Computed values

amorphous In-Ga-Zn-O (In:Ga:Zn = 5:1:6), O atom (of a hydroxyl; neighbours Zn at 2.05 Å (which has 4 O), Zn at 2.06 Å (5 O), In at 2.18 Å (6 O); H at 0.999 Å; 1.0 Å from the defect) at interstitial H (charge -1; as a hydroxyl; nearest metals Zn at 2.4 Å, Zn at 2.5 Å, Zn at 2.5 Å, Ga at 2.7 Å and In at 2.8 Å); HSE06 ΔSCF on r²SCAN geometries (remark: a learned potential made the glass; it may ionize in a larger cell; metals trap two of the electrons, and in HSE06 such forms are almost never as stable as charge +1; includes a lasting rearrangement of the glass; without the cell's charged background, about 0.2 eV higher per unit of positive charge); ΔBE(O 1s) relative to the O mean in the defect-free film 0.58 eV
rutile O₂Sn, (Hᵢ + Zn_Sn) complex, charge -1, atom: O with 2 Sn at 2.00 to 2.01 Å and 1 Zn at 2.14 Å, 2.1 Å from the defect; PBEsol ΔSCF on r²SCAN geometries (remark: such values missed their lab check); O 1s binding energy shift with respect to the pristine bulk -1.13 eV
SiO₂ on the polar planes of SiC (4H polytype, model 3), O atom (bonded to 2 Si at 1.60 to 1.67 Å with an angle of 148°; 3.4 Å from the defect's centre; 1.6 Å into the amorphous SiO2 from the interface at the C face (000-1) of 4H-SiC) at interstitial C (charge -1; spin moment 1 μB; 0.4 Å into the amorphous SiO2 from the interface at the C face (000-1) of 4H-SiC) in a stack; r²SCAN ΔSCF on HSE06 geometries (remark: atoms' shifts narrowly missed their lab check; one small model of the interface; the mean of any spin-split line; a lower structure may be missing); O 1s BE shift (reference: mean peak position inside the amorphous SiO₂, defect absent) -1.88 eV
HfO₂ on SiO₂/Si(001), O atom (bonded to 2 Si at 1.62 Å with an angle of 147°; 3.4 Å from the defect's centre; 2.5 Å into the amorphous SiO2 from the Si/SiO2 interface at the channel's upper face) at a Si dangling bond (backed by two Si and one O) with added CH3 (charge 0; 0.2 Å into the amorphous SiO2 from the Si/SiO2 interface at the channel's upper face) in a stack; HSE06 ΔSCF (remark: atoms' shifts narrowly missed their lab check; one small model of the interface); ΔEB(O 1s) relative to the average inside the defect-free amorphous SiO₂ on the upper channel surface 0.00 eV
InGaZnO4 (P2/m), Hf on In's site next to Mg on Zn's site, Ga and Zn ordered in rows, charge +1, on the In site with 6 O at 2.17 to 2.23 Å, atom: O with 1 Ga at 1.88 Å, 1 Mg at 1.98 Å, 1 Zn at 2.01 Å and 1 Hf at 2.33 Å, 2.0 Å from the defect; HSE06 ΔSCF on r²SCAN geometries (remark: such values missed their lab check); O 1s core-level shift relative to the same site in the perfect crystal 0.37 eV; O 1s BE shift referenced to the mean over O sites in the pristine host 0.43 eV
amorphous InGaZn₄O₇ with an amorphous Al₂O₃ overlayer, O atom (bonded to 3 Al at 1.76 to 1.84 Å; 2.2 Å from the defect's centre; 3.6 Å into the amorphous Al2O3 from the interface) at an O vacancy (charge 0; 5.1 Å into the amorphous Al2O3 from the interface) in a stack; PBEsol ΔSCF on HSE06 geometries (remark: atoms' shifts narrowly missed their lab check; one small model of the interface); defect-induced shift in the O 1s binding energy of the same atom 0.21 eV; O 1s chemical shift due to initial-state effects, relative to the same atom in the defect-free system 0.55 eV; O 1s chemical shift due to final-state effects, relative to the same atom in the defect-free system -0.34 eV
a-Ga-Zn-O (cation ratio Ga:Zn = 2:1), O atom (neighbours Ga at 1.83 Å (which has 4 O), Ga at 1.86 Å (4 O), Ga at 1.89 Å (4 O)), defect-free, quenched sample 2; LAK ΔSCF on r²SCAN geometries (remark: not checked against measurements; a learned potential made the glass); ΔBE(O 1s) relative to the O mean in the defect-free film 0.44 eV
amorphous In-Ga-Zn oxide (In:Ga:Zn = 2:3:1), O atom (neighbours Ga at 1.85 Å (which has 4 O), Ga at 1.86 Å (4 O), In at 2.13 Å (5 O); 3.92 Å from the defect) at an O vacancy (charge 0; the missing O was bonded to 1 In and 3 Ga; nearest metals In at 1.8 Å, Ga at 2.0 Å, Ga at 2.3 Å, Ga at 2.3 Å and Zn at 3.5 Å); LAK ΔSCF on r²SCAN geometries (remark: not checked against measurements; a learned potential made the glass); ΔBE(O 1s) relative to the O mean in the defect-free film 0.43 eV
α-cristobalite SiO₂ (101) with silanol number αOH = 4.9 nm⁻² (single silanols), O atom (in C2H5Cl2HfO2; bonded to C and Hf; accepting an H bond from O) of the adsorbed product of the step O-HfCl3* + glycol → O-HfCl2(OCH2CH2OH)* + HCl (earlier: HfCl4 binds at O-H and loses Cl as HCl), coverage 0.61 per nm²; HSE06 ΔSCF on r²SCAN+rVV10 geometries (remark: not checked against measurements; the product may have lower forms); core-level O 1s binding-energy shift (relative to O bonded to H and C in gaseous glycol, the mean over its unlike such atoms) -1.45 eV
SiO2 on the polar faces of GaN, O atom (bonded to 2 Si at 1.63 Å with an angle of 130°; 5.0 Å from the defect's centre; 4.4 Å into the amorphous SiO2 from the interface at the Ga face (0001) of GaN) at an O vacancy (charge 0; 3.6 Å into the amorphous SiO2 from the interface at the Ga face (0001) of GaN) in a stack; PBEsol ΔSCF on HSE06 geometries (remark: atoms' shifts narrowly missed their lab check; one small model of the interface); O 1s BE shift (reference: mean peak position inside the amorphous SiO₂, defect absent) -0.23 eV; O 1s binding energy shift due to initial-state effects, relative to the line averaged over the interior of the amorphous SiO₂ before the defect is introduced -0.10 eV; O 1s final-state shift, referenced to the mean peak position in the interior of the pristine amorphous SiO₂ -0.13 eV
Si0.5Ge0.5(100), with OH on each dimer's Si and H on its Ge, on alternate sides of the row, O atom (in C2H4O2; bonded to C, and to Si of the surface) of reacted acetic acid (inserted into a surface Ge-Si bond), coverage 0.82 per nm²; HSE06 ΔSCF on r²SCAN+rVV10 geometries (remark: not checked against measurements; one random arrangement of the alloy; other products may be lower); O 1s CLS vs. C-bonded O in gas-phase AcOH -1.96 eV
bare W(110), O atom (bonded to C, and to 2 W of the surface) of intact adsorbed CO2, coverage 0.88 per nm²; r²SCAN ΔSCF on r²SCAN+rVV10 geometries (remark: not checked against measurements; at best metastable, as a reacted form is lower); O 1s BE shift (after adding the work function of the surface without adsorbates, reference: O attached to C in CO₂ vapor) -5.24 eV; O 1s CLS in the initial-state approximation, relative to O bonded to C in gas-phase CO₂, after addition of the adsorbate-free slab's work function -0.28 eV; final-state component ΔE_final of the O 1s shift from O bonded to C in CO₂ gas, after addition of the work function of the surface without adsorbate -4.96 eV
baddeleyite (O₂Zr), Oᵢ center, charge -2, atom: O with 3 Zr at 2.09 to 2.20 Å and 5 O at 2.36 to 2.62 Å, part of the defect; HSE06 ΔSCF on r²SCAN geometries (remark: such values missed their lab check); O 1s BE shift referenced to the mean over O sites in the pristine host -1.39 eV
a-In-Zn-O (cation ratio In:Zn = 1:2), O atom (neighbours Zn at 1.90 Å (which has 4 O), Zn at 1.91 Å (4 O), Zn at 1.93 Å (3 O); 3.62 Å from the defect) at an O vacancy holding one H (charge -1; as H on metal; the missing O was bonded to 1 In and 3 Zn; nearest metals In at 1.9 Å, Zn at 1.9 Å, Zn at 2.3 Å, Zn at 2.4 Å and Zn at 3.6 Å); LAK ΔSCF on r²SCAN geometries (remark: not checked against measurements; a learned potential made the glass; it may ionize in a larger cell; metals trap two of the electrons, and in HSE06 such forms are almost never as stable as charge +1; without the cell's charged background, about 0.2 eV higher per unit of positive charge); ΔBE(O 1s) relative to the O mean in the defect-free film -1.04 eV
a-In-Zn-O (cation ratio In:Zn = 1:1), O atom (of a hydroxyl; neighbours Zn at 1.99 Å (which has 4 O), In at 2.19 Å (4 O), In at 2.35 Å (6 O); H at 1.010 Å; 1.01 Å from the defect) at an O vacancy holding two H (charge +2; as one H on metal and a hydroxyl; the missing O was bonded to 2 In and 1 Zn; nearest metals Zn at 1.9 Å, In at 2.0 Å, In at 2.3 Å, In at 3.2 Å and In at 3.4 Å); LAK ΔSCF on r²SCAN geometries (remark: a learned potential made the glass; without the cell's charged background, about 0.2 eV higher per unit of positive charge); ΔBE(O 1s) relative to the O mean in the defect-free film 1.55 eV
m-ZrO₂(001) on a-SiO₂, O atom (bonded to 2 Si at 1.64 Å with an angle of 143°; 5.1 Å into the amorphous SiO2 from the interface) in a stack; r²SCAN ΔSCF on HSE06 geometries (remark: atoms' shifts narrowly missed their lab check; one small model of the interface; includes this model's interface dipole); O 1s binding energy shift with respect to the average peak position within the monoclinic ZrO₂ 2.24 eV
SiO₂ on (001) silicon (model 3), O atom (bonded to 3 Si at 1.76 to 1.88 Å; 2.6 Å from the defect's centre; 1.6 Å into the Si from the interface) at interstitial H (charge +1; 0.5 Å into the amorphous SiO2 from the interface) in a stack; HSE06 ΔSCF (remark: atoms' shifts narrowly missed their lab check; one small model of the interface; includes a wider rearrangement of the stack); defect-induced shift in the O 1s binding energy of the same atom 2.18 eV
a-In-Zn-O (cation ratio In:Zn = 1:5), O atom (neighbours Zn at 1.94 Å (which has 4 O), Zn at 1.95 Å (4 O), Zn at 1.97 Å (3 O), Zn at 2.01 Å (3 O); 2.65 Å from the defect) at an O vacancy (charge 0; the missing O was bonded to 4 Zn; nearest metals Zn at 1.5 Å, Zn at 1.8 Å, Zn at 2.0 Å, Zn at 2.4 Å and Zn at 3.2 Å); HSE06 ΔSCF on r²SCAN geometries (remark: not checked against measurements; a learned potential made the glass); ΔBE(O 1s) relative to the O mean in the defect-free film 0.12 eV
(0001) face of wurtzite-structure ZnO after hydroxylation, carrying 5.6 OH bridges per nm², O atom (in CH3O3S; bonded to S, and to Zn of the surface; accepting an H bond from O; one of 3 alike) of the adsorbed product of the step OH* + MeSO3H → O3SMe* + H2O, coverage 0.92 per nm²; HSE06 ΔSCF on r²SCAN+rVV10 geometries (remark: not checked against measurements; the slab has an unscreened polarization field; the product may have lower forms); O 1s binding energy shift relative to O bonded to S in gas-phase methanesulfonic acid -2.27 eV
amorphous SiO₂ with an amorphous Y₂O₃ overlayer, O atom (bonded to 1 Si at 1.62 Å and 2 Y at 2.24 to 2.64 Å; 1.0 Å into the amorphous Y2O3 from the interface) in a stack; HSE06 ΔSCF (remark: atoms' shifts narrowly missed their lab check; one small model of the interface); O 1s core-level shift with respect to the mean binding energy in the a-Y₂O₃ interior 1.03 eV
Ru(0001), with a quarter layer of O in hcp hollows (2×2), O atom (bonded to 3 Ru of the surface; one of 2 alike) of reacted O2 (split into 2 × O (on Ru)), coverage 0.99 per nm²; r²SCAN ΔSCF on r²SCAN+rVV10 geometries (remark: not checked against measurements; other products may be lower); EB(O 1s) + Φ(adsorbate-free surface) − EB(O 1s of O bonded to 2 H in gas-phase H₂O) -4.83 eV; O 1s BE shift due to initial-state effects, relative to O with bonds to 2 H in H₂O vapor, with the adsorbate-free surface's WF added 1.74 eV; relaxation contribution to the O 1s chemical shift relative to O bonded to 2 H in the free H₂O molecule, after addition of the adsorbate-free substrate's work function -6.57 eV
amorphous In-Ga-Zn-O (In:Ga:Zn = 3:2:1), O atom (of a hydroxyl; neighbours Ga at 1.87 Å (which has 4 O), In at 2.07 Å (6 O); H at 1.019 Å; 1.02 Å from the defect) at interstitial H (charge +1; as a hydroxyl; nearest metals Ga at 2.4 Å, In at 2.6 Å, In at 2.9 Å, In at 2.9 Å and In at 3.1 Å); r²SCAN ΔSCF (remark: a learned potential made the glass; includes a lasting rearrangement of the glass; without the cell's charged background, about 0.2 eV higher per unit of positive charge); ΔBE(O 1s) relative to the O mean in the defect-free film 1.50 eV
alpha-Al₂O₃, (Hᵢ + Mg_Al) complex, charge 0, atom: O with 3 Al at 1.81 to 1.93 Å and 1 Mg at 1.87 Å, 1.9 Å from the defect; r²SCAN ΔSCF (remark: such values missed their lab check); O 1s binding energy shift with respect to the pristine bulk -0.43 eV; O 1s initial-state CLS vs. defect-free bulk -0.61 eV; screening contribution to the O 1s binding-energy shift with respect to the pristine crystal 0.18 eV
4H-CSi, (Oᵢ + O_C) complex, 4H polytype, charge +2, on the C site with 4 Si at 1.88 to 1.90 Å, atom: O with 3 Si at 1.80 to 1.83 Å and 1 O at 2.24 Å, part of the defect; r²SCAN ΔSCF (remark: such values missed their lab check); O 1s core-level binding energy shift relative to substitutional O on the C site in charge state +2 -0.17 eV; initial-state contribution to the O 1s core-level shift relative to substitutional O on the C site in charge state +2 -0.76 eV; final-state relaxation contribution to the O 1s BE shift (reference: O on the C sublattice at charge +2) 0.59 eV